Computed values

According to transition-state theory on HSE06-D3(BJ)//r2SCAN+rVV10, the etch step (*O)3SiF + HCl(g) → (*O)2SiClF + *OH (HCl breaking the Si-O back bond) on amorphous SiO2 surface bearing 4.1 OH per square nanometre (four-coordinate silicon site, initial bond distances 1.59 Å to fluorine and 1.60, 1.63 and 1.63 Å to oxygen, 1.45 nm² cell) (remark: r2SCAN+rVV10 missed its lab check on barriers; one patch of a glass that a learned potential made; one site of one small amorphous model; the reference surface relaxed to a lower form; the surface is metastable, as it has a lower form) has a log10 of the gas-surface reaction rate per open site in s⁻¹ at 1 Torr and 25 °C, gas phase as the initial state of -15.1, a log10 of the gas-surface reaction rate per open site in s⁻¹ at 1 Torr and 250 °C, gas phase as the initial state of -7.6, a log10 of the gas-surface reaction rate per open site in s⁻¹ at 1 Torr and 600 °C, gas phase as the initial state of -3.5, a base-10 logarithm of the forward rate constant in s⁻¹ at 25 °C, with the adsorbed state as the initial state of -12.5, a base-10 logarithm of the forward rate constant in s⁻¹ at 250 °C, with the adsorbed state as the initial state of -1.9 and a base-10 logarithm of the forward rate constant in s⁻¹ at 600 °C, with the adsorbed state as the initial state of 3.7.
At the transition-state theory on HSE06-D3(BJ)//r2SCAN+rVV10 with a ωB97M-V cluster correction level, the etch step (*Si)3Si• + HCl(g) → (*Si)3SiCl + H(g) (the dangling bond taking Cl from HCl) on (111)-oriented silicon in which every top surface atom carries one H atom (simulation cell of 1.15 nm²) (remark: r2SCAN+rVV10 missed its lab check on barriers; semilocal DFT tends to lower or remove radicals' barriers) shows a log10 of the elementary-step rate per free surface site in s⁻¹ from the gas at p = 1 Torr and T = 25 °C of -7.9, a log10 of the elementary-step rate per free surface site in s⁻¹ from the gas at p = 1 Torr and T = 250 °C of -2.8, a log10 of the elementary-step rate per free surface site in s⁻¹ from the gas at p = 1 Torr and T = 600 °C of 0.0 and a log10 of the forward rate constant (s⁻¹) at 25 °C, starting from the adsorbed reactant of -0.7.
According to transition-state theory on HSE06-D3(BJ)//r2SCAN+rVV10, the reaction Si2H6(g) → Si2H5* + H* (dissociative adsorption) at the two atoms of one dimer (bare Si and bare Si) on clean, fully strained Si0.25Ge0.75(001)-2×1, lattice-matched in plane to Si (strain −3.0%) (A = 2.36 nm² per surface cell) (remark: r2SCAN+rVV10 missed its lab check on barriers; one random arrangement of the alloy) has a common logarithm of the barrier-crossing frequency per free site, in s⁻¹, from the gas at 1 Torr and 400 °C of 4.7, a common logarithm of the barrier-crossing frequency per free site, in s⁻¹, from the gas at 1 Torr and 500 °C of 4.3, a base-10 logarithm of the rate constant (s⁻¹) at 300 °C, with the adsorbed state as the initial state of 9.1, a base-10 logarithm of the rate constant (s⁻¹) at 400 °C, with the adsorbed state as the initial state of 9.5 and a base-10 logarithm of the rate constant (s⁻¹) at 500 °C, with the adsorbed state as the initial state of 9.8.
At the transition-state theory on r2SCAN+rVV10 level, the reaction SiCl4(g) → SiCl3* + Cl* (dissociative adsorption; SiCl3 goes to the C atom and Cl to the Si atom) at an atom of a step's edge and a top atom bonded to it (bare Si and bare C) on stepped (000-1) surface of 4H-SiC (bilayer step height), all other surface sites capped by H (A = 2.62 nm² per surface cell) (remark: this method missed its lab check on barriers) shows a common logarithm of the barrier-crossing frequency per free site, in s⁻¹, from the gas at 1 Torr and 1100 °C of 2.3, a common logarithm of the barrier-crossing frequency per free site, in s⁻¹, from the gas at 1 Torr and 1350 °C of 2.3, a common logarithm of the barrier-crossing frequency per free site, in s⁻¹, from the gas at 1 Torr and 1600 °C of 2.3 and a base-10 logarithm of the rate constant (s⁻¹) at 1100 °C, with the adsorbed state as the initial state of 11.3.
According to transition-state theory on RPBE//r2SCAN+rVV10, the reaction SiHCl3(g) → SiHCl2* + Cl* (dissociative adsorption; the two halves go to the two atoms of one dimer) at whichever two nearby dimer atoms give the lowest path (bare Ge and bare Ge) on bare Ge(001)-(2×1) surface, biaxial strain −3.0% (A = 2.41 nm² per surface cell) (remark: r2SCAN+rVV10 missed its lab check on barriers) has a common logarithm of the barrier-crossing frequency per free site, in s⁻¹, from the gas at 1 Torr and 300 °C of -6.5, a common logarithm of the barrier-crossing frequency per free site, in s⁻¹, from the gas at 1 Torr and 400 °C of -5.4 and a common logarithm of the barrier-crossing frequency per free site, in s⁻¹, from the gas at 1 Torr and 500 °C of -4.5.
At the transition-state theory on rev-vdW-DF2//r2SCAN+rVV10 level, the reaction O-InMe2* + H2O → O-InMe(OH)* + CH4 (co-reactant's ligand exchange; following O-H* + InMe3 → O-InMe2* + CH4; the grafted In is bonded to one O and one OH of the surface) on hydroxylated wz-ZnO(0001) with 5.6 bridging OH per nm² (A = 1.08 nm² per surface cell) (remark: r2SCAN+rVV10 missed its lab check on barriers; the polar slab has an unscreened field) shows a common logarithm of the barrier-crossing frequency per free site, in s⁻¹, from the gas at 1 Torr and 200 °C of 1.8, a common logarithm of the barrier-crossing frequency per free site, in s⁻¹, from the gas at 1 Torr and 300 °C of 1.7, a common logarithm of the barrier-crossing frequency per free site, in s⁻¹, from the gas at 1 Torr and 400 °C of 1.6, a base-10 logarithm of the rate constant (s⁻¹) at 100 °C, with the adsorbed state as the initial state of -0.1, a base-10 logarithm of the rate constant (s⁻¹) at 200 °C, with the adsorbed state as the initial state of 2.5 and a base-10 logarithm of the rate constant (s⁻¹) at 300 °C, with the adsorbed state as the initial state of 4.2.
According to transition-state theory on HSE06-D3(BJ)//r2SCAN+rVV10, the reaction SnH4(g) → SnH3* + H* (dissociative adsorption) at neighbouring atoms of two dimers in one row (bare Ge and bare Ge) on clean Si(001) 2×1 (A = 2.36 nm² per surface cell) (remark: r2SCAN+rVV10 missed its lab check on barriers; a barrierless path may exist; a state with two lone dangling bonds may have a lower, spin-polarized form) has a common logarithm of the barrier-crossing frequency per free site, in s⁻¹, from the gas at 1 Torr and 800 °C of 4.2, a common logarithm of the barrier-crossing frequency per free site, in s⁻¹, from the gas at 1 Torr and 1000 °C of 4.0, a base-10 logarithm of the rate constant (s⁻¹) at 400 °C, with the adsorbed state as the initial state of 10.1, a base-10 logarithm of the rate constant (s⁻¹) at 600 °C, with the adsorbed state as the initial state of 10.5, a base-10 logarithm of the rate constant (s⁻¹) at 800 °C, with the adsorbed state as the initial state of 10.8 and a base-10 logarithm of the rate constant (s⁻¹) at 1000 °C, with the adsorbed state as the initial state of 10.9.
At the transition-state theory on ωB97M-V//r2SCAN+rVV10 with a CCSD(T) cluster correction level, the reaction N-SiH3* + NH3 → N-SiH2(NH2)* + H2 (co-reactant's ligand exchange; following N-H* + SiH3(NiPr2) → N-SiH3* + HNiPr2; the grafted Si is bonded to one NH of the surface) on β-phase Si3N4(0001) with surface group densities of 6.0 nm⁻² (NH2) and 6.0 nm⁻² (NH) (A = 1.50 nm² per surface cell) (remark: r2SCAN+rVV10 missed its lab check on barriers) shows a common logarithm of the barrier-crossing frequency per free site, in s⁻¹, from the gas at 1 Torr and 100 °C of -16.9, a common logarithm of the barrier-crossing frequency per free site, in s⁻¹, from the gas at 1 Torr and 200 °C of -13.3, a common logarithm of the barrier-crossing frequency per free site, in s⁻¹, from the gas at 1 Torr and 300 °C of -10.9, a common logarithm of the barrier-crossing frequency per free site, in s⁻¹, from the gas at 1 Torr and 400 °C of -9.2, a base-10 logarithm of the rate constant (s⁻¹) at 100 °C, with the adsorbed state as the initial state of -10.5 and a base-10 logarithm of the rate constant (s⁻¹) at 200 °C, with the adsorbed state as the initial state of -6.3.
At the transition-state theory on r2SCAN+rVV10 level, the ligand transfer O* + SiF4 → O-SiF3* + F*, which hands F to a top Mo atom (originally bonded to 6 O) on clean α-MoO3(010) surface (surface area of 1.29 nm² per cell) (remark: not checked against measurements; a lower path may exist; the slab may be too thin) shows a log10 of the gas-surface reaction rate per open site in s⁻¹ at 1 Torr and 150 °C, gas phase as the initial state of -10.6, a log10 of the gas-surface reaction rate per open site in s⁻¹ at 1 Torr and 250 °C, gas phase as the initial state of -8.4, a log10 of the gas-surface reaction rate per open site in s⁻¹ at 1 Torr and 350 °C, gas phase as the initial state of -6.9, a base-10 logarithm of the forward rate constant in s⁻¹ at 150 °C, with the adsorbed state as the initial state of -3.4, a base-10 logarithm of the forward rate constant in s⁻¹ at 250 °C, with the adsorbed state as the initial state of -0.7 and a base-10 logarithm of the forward rate constant in s⁻¹ at 350 °C, with the adsorbed state as the initial state of 1.2.
At the transition-state theory on rev-vdW-DF2//r2SCAN+rVV10 level, the ligand transfer F* + TiCl4 → Cl* + TiFCl3, which hands Cl to the added Hf atom (originally bonded to 6 F) on HfF4(100) with one added HfF4 unit (1.52 nm² cell) (remark: r2SCAN+rVV10 missed its lab check on barriers; a higher saddle may lie on the way; the products lie above the transition state) shows a log10 of the gas-surface reaction rate per open site in s⁻¹ at 1 Torr and 350 °C, gas phase as the initial state of 3.9, a base-10 logarithm of the forward rate constant in s⁻¹ at 150 °C, with the adsorbed state as the initial state of 11.4, a base-10 logarithm of the forward rate constant in s⁻¹ at 250 °C, with the adsorbed state as the initial state of 11.6 and a base-10 logarithm of the forward rate constant in s⁻¹ at 350 °C, with the adsorbed state as the initial state of 11.8.
At the transition-state theory on r2SCAN+rVV10 level, the reaction Si2H6(g) → SiH3* + SiH3* (dissociative adsorption; SiH3 goes to the In atom and SiH3 to the P atom) at two top atoms that surface each other across a trough (bare In and bare P) on clean InP(110) (1.47 nm² cell) (remark: this method missed its lab check on barriers) shows a common logarithm of the reaction rate in s⁻¹ per open site under 1 Torr of reactant gas at 400 °C of -0.8, a common logarithm of the reaction rate in s⁻¹ per open site under 1 Torr of reactant gas at 550 °C of -0.3, a common logarithm of the reaction rate in s⁻¹ per open site under 1 Torr of reactant gas at 700 °C of 0.0, a log_10 k(400 °C) for barrier crossing by the adsorbed reactant (k in s⁻¹) of 5.1, a log_10 k(550 °C) for barrier crossing by the adsorbed reactant (k in s⁻¹) of 6.3 and a log_10 k(700 °C) for barrier crossing by the adsorbed reactant (k in s⁻¹) of 7.1.
At the transition-state theory on rev-vdW-DF2//r2SCAN+rVV10 level, the ligand transfer F* + Zn(C2H5)2 → C2H5* + ZnF(C2H5), which hands C2H5 to a top Hf atom (originally bonded to 5 F and 3 O) on fluorinated monoclinic HfO2(-111) surface at a F coverage of 18.3 nm⁻² (surface area of 1.31 nm² per cell) (remark: r2SCAN+rVV10 missed its lab check on barriers; a higher saddle may lie on the way; the products lie above the transition state; the starting site has a lower form; the surface is metastable, as it has a lower form) shows a log10 of the gas-surface reaction rate per open site in s⁻¹ at 1 Torr and 150 °C, gas phase as the initial state of 1.8, a log10 of the gas-surface reaction rate per open site in s⁻¹ at 1 Torr and 250 °C, gas phase as the initial state of 1.5, a log10 of the gas-surface reaction rate per open site in s⁻¹ at 1 Torr and 350 °C, gas phase as the initial state of 1.4, a base-10 logarithm of the forward rate constant in s⁻¹ at 150 °C, with the adsorbed state as the initial state of 9.4, a base-10 logarithm of the forward rate constant in s⁻¹ at 250 °C, with the adsorbed state as the initial state of 10.0 and a base-10 logarithm of the forward rate constant in s⁻¹ at 350 °C, with the adsorbed state as the initial state of 10.4.
According to transition-state theory on RPBE//r2SCAN+rVV10, the reaction SiCl2(g) + Cl* → SiCl3* (insertion in a surface bond) at a surface Si atom on Cl-passivated Si0.75Ge0.25(001)-(2×1) strained to the Si lattice constant (−1.0%) (A = 2.36 nm² per surface cell) (remark: not checked against measurements; one random arrangement of the alloy) has a common logarithm of the barrier-crossing frequency per free site, in s⁻¹, from the gas at 1 Torr and 400 °C of -6.7, a common logarithm of the barrier-crossing frequency per free site, in s⁻¹, from the gas at 1 Torr and 600 °C of -4.8, a common logarithm of the barrier-crossing frequency per free site, in s⁻¹, from the gas at 1 Torr and 800 °C of -3.6 and a common logarithm of the barrier-crossing frequency per free site, in s⁻¹, from the gas at 1 Torr and 1000 °C of -2.8.
According to transition-state theory on ωB97M-V//r2SCAN+rVV10, the reaction O-HfCl3* + H2O → O-HfCl2(OH)* + HCl (co-reactant's ligand exchange; following O-H* + HfCl4 → O-HfCl3* + HCl; the grafted Hf is bonded to two O and one OH of the surface) on amorphous Ta2O5 with an areal OH density of 4.7 groups/nm² (A = 1.27 nm² per surface cell) (remark: r2SCAN+rVV10 missed its lab check on barriers; a lower path may exist; one patch of a glass that a learned potential made; other bonds change too; the barrier may be largely the molecule's release from another site; the products lie above the transition state) has a common logarithm of the barrier-crossing frequency per free site, in s⁻¹, from the gas at 1 Torr and 200 °C of 2.3, a common logarithm of the barrier-crossing frequency per free site, in s⁻¹, from the gas at 1 Torr and 300 °C of 2.3, a common logarithm of the barrier-crossing frequency per free site, in s⁻¹, from the gas at 1 Torr and 400 °C of 2.4, a base-10 logarithm of the rate constant (s⁻¹) at 100 °C, with the adsorbed state as the initial state of 1.1, a base-10 logarithm of the rate constant (s⁻¹) at 200 °C, with the adsorbed state as the initial state of 3.6 and a base-10 logarithm of the rate constant (s⁻¹) at 300 °C, with the adsorbed state as the initial state of 5.1.
At the transition-state theory on rev-vdW-DF2//r2SCAN+rVV10 level, the etch step *Zr + *OH + HBr(g) → *Zr-Br + H2O(g) (HBr turning OH into H2O; once the site has reacted with 1 HBr) on clean m-ZrO2(-111) (surface area of 1.33 nm² per cell) (remark: not checked against measurements) shows a log10 of the gas-surface reaction rate per open site in s⁻¹ at 1 Torr and 600 °C, gas phase as the initial state of 4.2, a base-10 logarithm of the forward rate constant in s⁻¹ at 25 °C, with the adsorbed state as the initial state of 11.3, a base-10 logarithm of the forward rate constant in s⁻¹ at 250 °C, with the adsorbed state as the initial state of 11.6 and a base-10 logarithm of the forward rate constant in s⁻¹ at 600 °C, with the adsorbed state as the initial state of 11.8.